Simulation summary

Compound, Symmetry, Functional, Imaginary part of the interband dielectric function at 0.5 eV, Imaginary part of the interband dielectric function at 0.75 eV, Imaginary part of the interband dielectric function at 1 eV, Imaginary part of the interband dielectric function at 1.25 eV, Imaginary part of the interband dielectric function at 1.5 eV, Imaginary part of the interband dielectric function at 2 eV
SrPt3In2, "P6/mmm, No. 191", r2SCAN, 21, 45, 50, 23, 21, 13